When the gas-phase dissociative ionization e⁻ + GeMe2F → GeMe2⁺ + F + 2 e⁻ is calculated with r²SCAN-D4//ωB97X-D3(BJ) (remark: not checked against measurements), the thermochemical threshold at 0 K is 12.28 eV.
We ran B2GP-PLYP-D3(BJ)//ωB97X-D3(BJ) on the gas-phase ion-pair formation e⁻ + Al(allyl)3 → Al(allyl)2⁺ + allyl⁻ + e⁻ (remark: not checked against measurements) and found that its thermochemical threshold at 0 K is 8.10 eV.
When the gas-phase electron–ReO2Cl collision process yielding the ReOCl⁺ fragment ion, a neutral O atom and 2 free electrons is calculated with ωB97M-V//ωB97X-D3(BJ) (remark: not checked against measurements), the thermochemical threshold at 0 K is 15.69 eV.
When the gas-phase dissociative electron attachment e⁻ + Ga(MeCp)Me2 → GaMe2⁻ + MeCp is calculated with PBE0-D3(BJ)//ωB97X-D3(BJ) (remark: not checked against measurements), the thermochemical threshold at 0 K is 1.95 eV.
When the gas-phase ion-pair formation e⁻ + Te(CF3)2 → Te(CF3)⁻ + CF3⁺ + e⁻ is calculated with ωB97M-V//ωB97X-D3(BJ) (remark: not checked against measurements), the thermochemical threshold at 0 K is 8.50 eV.
We ran PBE0-D3(BJ)//ωB97X-D3(BJ) on the gas-phase dissociative ionization e⁻ + Mo(MeCp)(CO)2(NO) → Mo(MeCp)(CO)2 + NO⁺ + 2 e⁻ (remark: not checked against measurements) and found that its thermochemical threshold at 0 K is 13.03 eV.
When the gas-phase dissociative ionization e⁻ + GeMe3(dmae) → GeMe3⁺ + dmae + 2 e⁻ (dmae: 2-dimethylaminoethoxo) is calculated with PBE0-D3(BJ)//ωB97X-D3(BJ) (remark: not checked against measurements), the thermochemical threshold at 0 K is 9.99 eV.
When the gas-phase electron–ZrCl(NH2)3 collision process yielding the Zr(NH2)3⁺ fragment ion, a neutral Cl atom and 2 free electrons is calculated with B2GP-PLYP-D3(BJ)//ωB97X-D3(BJ) (remark: not checked against measurements), the thermochemical threshold at 0 K is 11.01 eV.
When dissociative electron capture by gaseous SnF3Cl to give SnF3⁻ and atomic chlorine is calculated with r²SCAN-D4//ωB97X-D3(BJ) (remark: not checked against measurements), the thermochemical threshold at 0 K is -0.49 eV.
We ran r²SCAN-D4//ωB97X-D3(BJ) on the gas-phase ion-pair formation e⁻ + GeCl3(NCO) → GeCl3⁺ + NCO⁻ + e⁻ (remark: not checked against measurements) and found that its thermochemical threshold at 0 K is 8.93 eV.
We ran r²SCAN-D4//ωB97X-D3(BJ) on the gas-phase dissociative ionization e⁻ + MeCN → CH2CN + H⁺ + 2 e⁻ (parent molecule: acetonitrile) and found that its thermochemical threshold at 0 K is 17.40 eV.
We ran PBE0-D3(BJ)//ωB97X-D3(BJ) on dissociative attachment of an electron to the isolated 1:1 pyridine adduct of SnF4 to give the SnF4⁻ anion and free pyridine (py: pyridine) (remark: not checked against measurements) and found that its thermochemical threshold at 0 K is -1.21 eV.
When the gas-phase dissociative electron attachment e⁻ + ZnMe(OEt) → ZnMe + OEt⁻ is calculated with r²SCAN-D4//ωB97X-D3(BJ) (remark: not checked against measurements), the thermochemical threshold at 0 K is 2.03 eV.
We ran r²SCAN-D4//ωB97X-D3(BJ) on the gas-phase dissociative electron attachment e⁻ + SiCl2(SMe2) → SiCl(SMe2) + Cl⁻ (remark: not checked against measurements) and found that its thermochemical threshold at 0 K is 0.62 eV.
We ran ωB97M-V//ωB97X-D3(BJ) on the gas-phase dissociative electron attachment e⁻ + WCl5(SMe2) → WCl5⁻ + Me2S (remark: not checked against measurements; far from the other functionals) and found that its thermochemical threshold at 0 K is -2.61 eV.
We ran B2GP-PLYP-D3(BJ)//ωB97X-D3(BJ) on the gas-phase ion-pair formation e⁻ + AlMe(NiPr2) → Al(NiPr2)⁺ + CH3⁻ + e⁻ (remark: not checked against measurements) and found that its thermochemical threshold at 0 K is 9.02 eV.
We ran B2GP-PLYP-D3(BJ)//ωB97X-D3(BJ) on the gas-phase dissociative electron attachment e⁻ + HfCp(NH2)2 → HfCp(NH2) + NH2⁻ (remark: not checked against measurements) and found that its thermochemical threshold at 0 K is 3.82 eV.
We ran ωB97M-V//ωB97X-D3(BJ) on the gas-phase dissociative ionization e⁻ + GeH3(NEt2) → GeH3 + NEt2⁺ (rearranged) + 2 e⁻ (remark: not checked against measurements) and found that its thermochemical threshold at 0 K is 8.01 eV.
We ran CCSD(T)//ωB97X-D3(BJ) on the appearance of Cl⁺ from gaseous TaF2Cl3 under electron impact (co-products: TaF2Cl2 + 2 e⁻) (remark: not checked against measurements) and found that its thermochemical threshold at 0 K is 16.90 eV.
When the reaction PH2(SH)(g) + e⁻ → PH2⁺(g) + SH⁻(g) + e⁻ is calculated with ωB97M-V//ωB97X-D3(BJ) (remark: not checked against measurements), the thermochemical threshold at 0 K is 10.26 eV.
When the gas-phase ion-pair formation e⁻ + Hacnac → CH3NHC(CH)CH3⁺ (rearranged) + CH3CO⁻ + e⁻ (parent molecule: 4-methylamino-3-penten-2-one) is calculated with r²SCAN-D4//ωB97X-D3(BJ) (remark: not checked against measurements), the thermochemical threshold at 0 K is 9.04 eV.
We ran r²SCAN-D4//ωB97X-D3(BJ) on the gas-phase dissociative electron attachment e⁻ + Fe(CO)3(CNMe) → Fe(CO)2(CNMe)⁻ + CO (CNMe: methyl isocyanide) (remark: not checked against measurements; the double hybrid and the other functionals disagree; a ground state's spin is unsure) and found that its thermochemical threshold at 0 K is 0.14 eV.
When the gas-phase dissociative ionization e⁻ + SiHBr2I → SiHBrI⁺ + Br + 2 e⁻ is calculated with PBE0-D3(BJ)//ωB97X-D3(BJ) (remark: not checked against measurements), the thermochemical threshold at 0 K is 11.32 eV.
We ran r²SCAN-D4//ωB97X-D3(BJ) on the gas-phase dissociative electron attachment e⁻ + Mo(NtBu)Me → MoMe⁻ + NtBu (remark: not checked against measurements) and found that its thermochemical threshold at 0 K is 3.69 eV.
When the appearance of F⁺ from gaseous AlF(NH2) under electron impact (co-products: Al(NH2) + 2 e⁻) is calculated with B2GP-PLYP-D3(BJ)//ωB97X-D3(BJ) (remark: not checked against measurements), the thermochemical threshold at 0 K is 22.31 eV.
We ran ωB97M-V//ωB97X-D3(BJ) on the gas-phase dissociative electron attachment e⁻ + SiMe3(dmae) → SiMe3⁻ + dmae (dmae: 2-dimethylaminoethoxo) (remark: not checked against measurements) and found that its thermochemical threshold at 0 K is 4.18 eV.
We ran CCSD(T)//ωB97X-D3(BJ) on the gas-phase electron-impact dissociative ionization e + SnCl2(OH2) → SnCl2⁺ + H2O + 2e (remark: not checked against measurements) and found that its thermochemical threshold at 0 K is 10.62 eV.
When the gas-phase dissociative ionization e⁻ + Te(CF3)Cl → Te(CF3) + Cl⁺ + 2 e⁻ is calculated with PBE0-D3(BJ)//ωB97X-D3(BJ) (remark: not checked against measurements), the thermochemical threshold at 0 K is 15.56 eV.
When the gas-phase ion-pair formation e⁻ + SbH2(OEt) → SbH2⁻ + OEt⁺ (rearranged) + e⁻ is calculated with r²SCAN-D4//ωB97X-D3(BJ) (remark: not checked against measurements), the thermochemical threshold at 0 K is 7.67 eV.
When the InF2 + Cl⁻ channel of DEA to gaseous InF2Cl is calculated with B2GP-PLYP-D3(BJ)//ωB97X-D3(BJ) (remark: not checked against measurements), the thermochemical threshold at 0 K is 0.03 eV.
When the gas-phase DEA pathway from MoCl(OH) to the fragment anion OH⁻ and its neutral counterpart MoCl is calculated with PBE0-D3(BJ)//ωB97X-D3(BJ) (remark: not checked against measurements), the thermochemical threshold at 0 K is 2.35 eV.
We ran r²SCAN-D4//ωB97X-D3(BJ) on the gas-phase dissociative ionization e⁻ + SbH2(tBu) → SbH2 + tBu⁺ + 2 e⁻ (remark: not checked against measurements) and found that its thermochemical threshold at 0 K is 8.55 eV.